Formula; Space group; Case; Method; Remark; Result; experiment
O₈Si₂SnTi; P3m1; -; HSE06; -; theoretical band gap 5.31 eV; -
Pt₂S₂Se₄Sn; C2; two-dimensional (2D) nanosheet, 1L nanosheet; PBEsol; -; hole mass (harmonic mean over directions) 0.954 m_e; -
AgCu2Sn; P-6m2; -; LDA; -; "density of states within about 0.2 eV of the Fermi level 0.397 states/eV per atom; mean Fermi velocity 9.820 10⁵ m/s; elastic constant C11 109.7 GPa; elastic constant C12 116.3 GPa; elastic constant C13 81.89 GPa; elastic constant C33 165.0 GPa"; -
B1 NSc; -; -; r²SCAN+D3(BJ); -; "shear modulus (Hill average) 173.6 GPa; Young's modulus (Hill average) 411.7 GPa; elastic constant C11 435.3 GPa; elastic constant C12 110.1 GPa; elastic constant C44 181.3 GPa; Poisson's ratio (Hill average) 0.186"; -
1T'-TaTe₂; C2/m; -; PBE; doubtful: it includes the strain energy of another functional's geometry; energy of formation -0.31 eV/atom; -
Ta3NbC4; P4/mmm; (110) surface, 6.7 Å film; PBE; -; density of states within about 0.2 eV of the Fermi level 0.362 states/eV per atom; -
Br₂N₂NbSc; Pmm2; -; PBE+D3(BJ); doubtful; hole mass (harmonic mean over directions) 0.424 m_e; -
O₈SnTi₃; R-3; -; PBE; -; hole mass (harmonic mean over directions) 0.778 m_e; -
HfNi₂Si₂(100); I4/mmm; 5.6 Å slab; PW91; doubtful: it includes the strain energy of another functional's geometry; surface energy 2.17 J/m2; -
CrGeTe₃; -; two-dimensional (2D) nanosheet; PBEsol; -; largest spin moment on one atom 3.356 μB; -
Br₂ClCsPb; P4/mmm; -; r2SCAN; doubtful: the cell and its end members may not have kept one structure; energy of mixing from CsPbCl3 and CsPbBr3 in the Pm-3m structure 1.293 meV/atom; -
rock-salt MgO; -; F-for-O substitution, 1/16 substitution; PBEsol; -; "lattice constant a 4.258 Å; mean distance from the doped site to its 6 nearest neighbours 2.219 Å; change in volume per atom 3.459 %"; -
MoS₄Ti; P-6m2; -; GFN1-xTB (tight binding); doubtful: it relaxed to a cell whose proportions differ from the given one's by over 8%; density of states within about 0.4 eV of the Fermi level 0.376 states/eV per atom; -
InSbTe₃; -; two-dimensional (2D) nanosheet; r2SCAN; -; ionization energy 5.20 eV; -
YSc4Ga2N7; Cm; -; PBEsol; -; "density 5.287 g/cm³; mean distance to the nearest neighbour 2.118 Å; lattice constant a 10.65 Å; lattice constant b 3.206 Å; lattice constant c 9.347 Å; β of the conventional cell 94.90 °"; -
Ag₂S(100); P4₃2₁2; 8.9 Å slab; r2SCAN; -; electron affinity 4.46 eV; Ag2S (P21/c): electron affinity = 3.66 eV